Compound & Case & Functional & Remark & Thermodynamic charge-state transition energy (+1/0) measured from the valence band top of amorphous In$_3$GaZn$_2$O$_8$ [eV] \\
\hline
V_O near the a-HfO$_2$/a-In$_3$GaZn$_2$O$_8$ interface & a-In$_3$GaZn$_2$O$_8$ side, 0.7 Å from interface 2, local coordination 1 Hf + 3 In & HISS & one site in one model; a metastable level in HSE06; the glass itself may hold the carrier; the same calculation in HSE06 missed its lab check & 2.68 \\